clean CoSi₂(111) with the surface stacking sequence Si/Co/Si, C atom (bonded to H, O and 2 C) of intact adsorbed AlMe2(OiPr), coverage 0.91 per nm² | RPBE ΔSCF on r²SCAN+rVV10 geometries (remark: not checked against measurements; at best metastable, as a reacted form is lower) | core-level C 1s binding-energy shift (relative to C bonded to H, O and 2 C in gaseous AlMe2(OiPr), after adding the adsorbate-free surface's work function): -0.65 eV
Si(100)(2×1) with 0.5 ML OH and 0.5 ML H paired on each dimer, with OH confined to one side of the row, C atom (in C5H2F6O2; bonded to 3 F and C; one of 2 alike) of reacted hexafluoroacetylacetone (enol) (inserted into a surface Si-Si bond), coverage 0.85 per nm² | r²SCAN ΔSCF on r²SCAN+rVV10 geometries (remark: not checked against measurements; other products may be lower; less sure, as electrons probably drifted into a level that the hole pulls down) | C 1s photoelectron binding-energy shift ΔE_b measured from the C of a free hexafluoroacetylacetone (Hhfac) molecule that is bonded to 3 F and C at heavy-atom distances of 1.34, 1.34, 1.34 and 1.52 Å: -2.76 eV | final-state (screening) part of the C 1s shift (relative to C bonded to 3 F and C in gaseous Hhfac, 1.34, 1.34, 1.34 and 1.52 Å from its heavy neighbours): -1.81 eV
hydroxylated α-cristobalite SiO₂(101) (single silanols, 4.9 OH/nm²), C atom (in a molecule with no bond to the surface; bonded to H, N and C; one of 2 alike) of intact adsorbed pyridine, coverage 0.61 per nm² | PBEsol ΔSCF on r²SCAN+rVV10 geometries (remark: not checked against measurements) | core-level C 1s binding-energy shift (relative to C bonded to H, N and C in gaseous pyridine): 0.06 eV
Mo(110) with one threefold-site O atom per two top-layer Mo atoms (2×1 periodicity), C atom (bonded to 2 C and N) of intact adsorbed aniline, coverage 0.89 per nm² | r²SCAN ΔSCF on r²SCAN+rVV10 geometries (remark: not checked against measurements) | core-level C 1s binding-energy shift (relative to C bonded to N and 2 C in gaseous aniline, after adding the adsorbate-free surface's work function): -0.63 eV | initial-state part of the C 1s shift (relative to C bonded to N and 2 C in gaseous aniline, after adding the adsorbate-free surface's work function): 1.50 eV | final-state (screening) part of the C 1s shift (relative to C bonded to N and 2 C in gaseous aniline, after adding the adsorbate-free surface's work function): -2.13 eV
clean (0001) surface of ruthenium, C atom (bonded to H and 2 C; one of 2 alike) of intact adsorbed PhSH, coverage 0.99 per nm² | PBEsol ΔSCF on r²SCAN+rVV10 geometries (remark: not checked against measurements; at best metastable, as a reacted form is lower) | core-level C 1s binding-energy shift (relative to C bonded to H and 2 C in gaseous PhSH, 1.39 and 1.39 Å from its heavy neighbours, after adding the adsorbate-free surface's work function): -0.37 eV
bare α-Al2O3(0001), C atom (bonded to H and 2 C) of intact adsorbed thiophene, coverage 0.73 per nm² | PBEsol ΔSCF on r²SCAN+rVV10 geometries (remark: not checked against measurements) | core-level C 1s binding-energy shift (relative to C bonded to H and 2 C in gaseous thiophene): 0.06 eV
bare amorphous InGaZnO₄ substrate, C atom (in C6H15O3Si; bonded to 2 H, O and C; one of 3 alike) of reacted Si(OEt)4 (split into C6H15O3Si (on O and Zn) and C2H5O (on Zn)), coverage 0.86 per nm² | PBEsol ΔSCF on r²SCAN+rVV10 geometries (remark: not checked against measurements; one small patch, and a learned potential made the glass; other products may be lower) | core-level C 1s binding-energy shift (relative to C bonded to 2 H, O and C in gaseous Si(OEt)4): 0.43 eV
SiO₂/4H-SiC (polar faces, model 4), C atom (bonded to 1 C at 1.53 Å and 3 Si at 1.92 to 2.03 Å; 0.8 Å from the defect's centre; 1.3 Å into the 4H-SiC from the interface at the Si face (0001) of 4H-SiC) at a regular C-C bond (charge +2; 1.2 Å into the 4H-SiC from the interface at the Si face (0001) of 4H-SiC) in a stack | HSE06 ΔSCF (remark: atoms' shifts narrowly missed their lab check; one small model of the interface; a bond of the stack has broken) | C 1s core-level shift (CLS) referenced to the same atom in the defect-free cell: 1.54 eV
hydroxyl-covered monoclinic HfO₂(1̄11) with OH densities of 2.3 nm⁻² (terminal) and 2.3 nm⁻² (bridging), C atom (in C9H17HfN2O3; bonded to H, O and 2 C; one of 2 alike) of the adsorbed product of the step O-Hf(C5H5)(NMe2)2* + O3 → O-Hf(NMe2)2(C5H5O3)* (earlier: HfCp(NMe2)3 binds at O-H and loses NMe2 as HNMe2), coverage 0.76 per nm² | PBEsol ΔSCF on r²SCAN+rVV10 geometries (remark: not checked against measurements; the product may have lower forms) | BE(C 1s) − BE(C 1s of C bonded to H, 2 C and Hf in gaseous HfCp(NMe2)3): 1.47 eV
clean NiAl(110) surface, C atom (bonded to 3 H and N; one of 8 alike) of intact adsorbed Zr(NMe2)4, coverage 1.08 per nm² | r²SCAN ΔSCF on r²SCAN+rVV10 geometries (remark: not checked against measurements) | ΔBE(C 1s) vs. C bonded to 3 H and N in Zr(NMe2)4(g), after adding the work function Φ of the adsorbate-free surface: -0.80 eV | initial-state part of the C 1s shift (relative to C bonded to 3 H and N in gaseous Zr(NMe2)4, after adding the adsorbate-free surface's work function): 1.12 eV | final-state (screening) part of the C 1s shift (relative to C bonded to 3 H and N in gaseous Zr(NMe2)4, after adding the adsorbate-free surface's work function): -1.92 eV
clean C54 TiSi₂(001) surface, C atom (bonded to 3 H and Si; one of 2 alike) of intact adsorbed SiMe2(NMe2)2, coverage 0.64 per nm² | r²SCAN ΔSCF on r²SCAN+rVV10 geometries (remark: not checked against measurements; the thin slab distorts; the surface is metastable, as it has a lower form; the hole is probably overscreened in this small cell) | ΔBE(C 1s) vs. C bonded to 3 H and Si in Me2Si(NMe2)2(g) after adding Φ of the adsorbate-free surface: -0.67 eV | final-state (screening) part of the C 1s shift (relative to C bonded to 3 H and Si in gaseous SiMe2(NMe2)2, after adding the adsorbate-free surface's work function): -1.75 eV